Computed values

PET-OMat-S (machine-learned potential) gives the lanthanum palladium gallium germanide LaPd2GaGe (space group P4/nmm, no. 129) a wavenumber of the lowest-lying optical phonon at the Brillouin zone centre (negative if imaginary) of 58.48 cm-1. hybrid DFT (HSE06) predicts that Nb7Rh6 intermetallic (space group R-3m, no. 166) has a near-Fermi-level density of states (DOS, window half-width ≈ 0.4 eV) of 0.712 states/eV per atom. DFT (r2SCAN) gives a (001)-oriented slab of Ir6NiGa5 intermetallic (~13 Å thick ({110} of the parent cubic lattice), outermost Ga replaced by In) a calculated energy band gap of 0.0 eV. r2SCAN+rVV10 gives As substituting for Sb (As_Sb) in Pd6SiSb2 (space group P31m, no. 157) (substitution level 1/12) a near-Fermi-level density of states (DOS, window half-width ≈ 0.4 eV) of 0.329 states/eV per atom. sX-LDA predicts that the (010) surface plane of magnesium fluoride MgF2 (space group Pbcn, no. 60) (thickness t = 11.1 Å) has an ionization potential (IP) of 11.0 eV. DFT (PBEsol) gives the (100) surface of BeHgS2 (space group Pna21) (16.0 Å film) a surface energy of 0.4 J/m². DFT (r2SCAN) gives the (11-20) surface of TiTa6Nb2 (space group P-3m1) (6.9 Å film) a surface energy of 2.4 J/m². DD-r2SCANH gives ordered PbS0.25Se0.5Te0.25 (space group P2/m, no. 10) a calculated maximum bandgap in the neighbourhood of the Fermi energy of 0.644 eV and a calculated highest occupied to lowest unoccupied eigenvalue gap of 0.644 eV. DFT (LDA) predicts that CaMnNiP2 (space group I-4m2) has an elastic modulus C33 of 109.1 GPa, an elastic modulus C44 of 100.8 GPa, a VRH Poisson's ratio of 0.198, a longitudinal wave velocity of the polycrystalline aggregate of 6.584 km s⁻¹, a speed of sound (shear waves, polycrystal) of 4.039 km s⁻¹ and a Debye temperature from elastic constants of 555.4 K. HSE12s predicts that the zinc antimonide ZnSb2 (space group P4_32_12, no. 96) has a calculated energy band gap of 1.3 eV. DFT (LDA) predicts that ordered InP0.2As0.4Sb0.4(100) (space group Imm2, no. 44) (thickness t = 6.6 Å) (remark: doubtful: it includes the strain energy of another functional's geometry) has a surface energy of 0.6 J/m². optB88-vdW gives a neutral Ba vacancy (V_Ba) in ordered Ba0.8Ca0.2F2 (space group I4/m, no. 87) (30 atoms per supercell) a net magnetic moment of the simulation cell (spin only) of 2 μB and a maximum spin magnetic moment on a single atom of 0.492 μB. PET-OMAD-S (machine-learned potential) gives a neutral Ag self-interstitial (Ag_i) in PtNiAgAl3 intermetallic (space group P3m1, no. 156) (24-atom supercell, elemental reference states) (remark: doubtful: a label or description may not fit the structure that was computed) an E_form of 1.7 eV. DFT (r2SCAN) predicts that Li2YO6I(11-20) (space group R-3, no. 148) (thickness t = 5.1 Å) has a CBM depth below vacuum of 4.7 eV. hybrid DFT (HSE06) gives CaGeSeO6(11-20) (space group P312, no. 149) (thickness t = 7.3 Å) a surface energy of 1.0 J/m². AM05 predicts that a neutral Zn vacancy (site 4 of 4) in Mg2Zn4S3Se3 (space group Cm) (24-atom cell, from the pure elements) (remark: doubtful: it includes the strain energy of another functional's geometry) has an E_form of 3.5 eV. DFT (r2SCAN) gives a neutral Sc vacancy (V_Sc) in ordered Sc0.375In0.375Al0.25N (space group P3m1, no. 156) (32 atoms per supercell) an average displacement of first-nearest-neighbor atoms away from the defect site of 0.247 Å and a maximum host-atom displacement of 0.294 Å. DFT (PBEsol) predicts that Mg2In6Ga (space group Immm) has a volume per atom of 23 Å³ per atom. DFT (r2SCAN) gives the (11-20) surface of WMoGe2 (space group P-6m2) (7.9 Å film) a near-Fermi-level density of states (DOS, window half-width ≈ 0.2 eV) of 0.250 states/eV per atom. HSE03 predicts that RbNbAsO5Cl(100) (space group P4/nmm, no. 129) (thickness t = 13.4 Å) has a CBM depth below vacuum of 3.8 eV. hybrid DFT (HSE06) predicts that Zn substituting for Cu in ZrAuCu (space group P-6m2) (1 in 12) has a near-Fermi-level density of states (DOS, window half-width ≈ 0.4 eV) of 0.494 states/eV per atom. MS2 gives the rubidium beryllium chloride RbBeCl3 (space group Cmc2_1, no. 36) (remark: doubtful: it includes the strain energy of another functional's geometry) a heat of formation of -1.8 eV per atom. DFT (r2SCAN) gives W substituting for Mo in Nb2MoSi2 (space group P4/mbm) (1 in 6) a near-Fermi-level density of states (DOS, window half-width ≈ 0.4 eV) of 0.575 states/eV per atom. r2SCAN+rVV10 gives a neutral Ag vacancy (V_Ag) in Ba2AgCuTe2F2 (space group P-4m2, no. 115) (32 atoms per supercell) a calculated maximum bandgap in the neighbourhood of the Fermi energy of 1.790 eV and a calculated highest occupied to lowest unoccupied eigenvalue gap of 0.000 eV.